According to rSCAN, tetragonal TiNi2Pt (P4/mmm) (+3% biaxial strain in (001), no Poisson relaxation) (remark: doubtful: the average over energy may be far from the value at the Fermi level itself, and can even change the other way) has a density of states within about 0.2 eV of the Fermi energy of 0.479 states/eV per atom.

At the WC level, hexagonal ScFe3B2 (P6/mmm) shows a density of states within about 0.2 eV of the Fermi energy of 0.794 states/eV per atom, a spin polarisation in the vicinity of the Fermi level of -44.82 % and a maximum spin magnetic moment on a single atom of 1.171 μB.

At the DFT (r2SCAN) level, cubic Zn6SnSiNF (F-43m) (remark: doubtful) shows a density of states within about 0.2 eV of the Fermi energy of 0.248 states/eV per atom.

According to DFT (r2SCAN), hexagonal Ni6In2BiSb (P-6m2) has a density of states within about 0.2 eV of the Fermi energy of 0.577 states/eV per atom.

At the SG4 level, LaSc2Si4 (Immm) (-1% biaxial strain in the (001) plane) shows a density of states within about 0.2 eV of the Fermi energy of 0.423 states/eV per atom, a strain-induced change in total energy of 2.925 meV per atom and a mean biaxial stress (tension positive) of -2.433 GPa.

At the DFT-PBEsol level, orthorhombic AuGe4 (Ccce) (+2.4% biaxial strain in (010), no Poisson relaxation) shows a density of states within about 0.2 eV of the Fermi energy of 0.406 states/eV per atom, a strain-induced change in total energy of 11.80 meV per atom and a mean biaxial stress (tension positive) of 3.902 GPa.

At the DFT (r2SCAN) level, hexagonal ZrNi6Zn (P-6m2) (in the unit cell of TiNi6Zn) shows a density of states within about 0.2 eV of the Fermi energy of 1.065 states/eV per atom.

According to optB86b-vdW, trigonal Hf3NbC2Si2 (P3m1) (+4.5% uniaxial strain parallel to [1-100]) has a density of states within about 0.2 eV of the Fermi energy of 0.420 states/eV per atom.

At the AM05 level, rhombohedral ZrTaCr2C4 (R-3m) shows a density of states within about 0.2 eV of the Fermi energy of 0.732 states/eV per atom, a spin polarisation in the vicinity of the Fermi level of 43.32 % and a maximum spin magnetic moment on a single atom of 1.371 μB.

At the HISS level, φ-AgIn2 (+0.75% uniaxial strain parallel to [001]) shows a density of states within about 0.2 eV of the Fermi energy of 0.316 states/eV per atom.

At the rMS-RPBEl level, face-centered cubic tantalum metal shows a density of states within about 0.2 eV of the Fermi energy of 1.190 states/eV per atom, a ⟨v_F⟩ of 5.764 10⁵ m/s and a total-energy difference E − E_Cccm of 152.4 meV per atom.

At the r2SCAN+rVV10 level, YPt7 (Fm-3m) (remark: doubtful) shows a density of states within about 0.2 eV of the Fermi energy of 0.957 states/eV per atom.

At the BLYP level, tetragonal Co2Al3 (I4/mmm) (at 1.5 GPa) shows a density of states within about 0.2 eV of the Fermi energy of 0.443 states/eV per atom, a spin polarisation in the vicinity of the Fermi level of 0.39 % and a maximum spin magnetic moment on a single atom of 0.525 μB.

At the DFT (r2SCAN) level, cubic Li2CdSn (F-43m) shows a density of states within about 0.2 eV of the Fermi energy of 0.048 states/eV per atom, a G_VRH of 26.82 GPa, an E_VRH of 66.82 GPa, an elastic tensor component C11 of 58.09 GPa, an elastic tensor component C12 of 36.64 GPa and an elastic tensor component C44 of 48.67 GPa.

At the WC level, Mn6CoAl (P4/mmm) (remark: doubtful) shows a density of states within about 0.2 eV of the Fermi energy of 1.133 states/eV per atom, a spin polarisation in the vicinity of the Fermi level of 29.51 % and a maximum spin magnetic moment on a single atom of 1.875 μB.

According to DFT-PBEsol, C15 NbCr2 (at 4.5 GPa) has a density of states within about 0.2 eV of the Fermi energy of 1.161 states/eV per atom.

According to SOGGA, hexagonal NbCu2Al (P6_3/mmc) has a density of states within about 0.2 eV of the Fermi energy of 0.307 states/eV per atom.

At the DFT (r2SCAN) level, tetragonal Sc2Rh4Pd2B (I4/mmm) shows a density of states within about 0.2 eV of the Fermi energy of 0.841 states/eV per atom.

According to DFT-PBEsol, monoclinic Fe3PtNi4 (C2/m) (-4.5% (010) biaxial strain) has a density of states within about 0.2 eV of the Fermi energy of 0.796 states/eV per atom, a spin polarisation in the vicinity of the Fermi level of -50.25 %, a maximum spin magnetic moment on a single atom of 2.732 μB, a strain-induced change in total energy of 43.25 meV per atom and a mean biaxial stress (tension positive) of -14.65 GPa.

According to BEEF-vdW, monoclinic Hf3Ta2Co2 (C2/m) has a density of states within about 0.2 eV of the Fermi energy of 0.809 states/eV per atom.

According to r2SCAN+SOC, tetragonal ZrIr6Al (P4/mmm) (+2% uniaxial strain parallel to [001]) has a density of states within about 0.2 eV of the Fermi energy of 0.793 states/eV per atom, a strain-induced change in total energy of 4.043 meV per atom and a uniaxial tensile stress (negative in compression) of 4.279 GPa.

At the DFT (r2SCAN) level, tetragonal Y2CoPdC (P4/mmm) shows a density of states within about 0.2 eV of the Fermi energy of 0.449 states/eV per atom.

At the vdW-DF-cx level, rhombohedral tin(IV) selenide (R-3m) (+3% uniaxial strain parallel to [11-20]) shows a density of states within about 0.2 eV of the Fermi energy of 0.168 states/eV per atom, a ⟨v_F⟩ of 2.589 10⁵ m/s, a strain-induced change in total energy of 5.952 meV per atom and a uniaxial tensile stress (negative in compression) of 2.256 GPa.

At the MS1 level, rhombohedral Ta2V3W (R-3m) (remark: doubtful: the average over energy may be far from the value at the Fermi level itself, and can even change the other way) shows a density of states within about 0.2 eV of the Fermi energy of 0.580 states/eV per atom.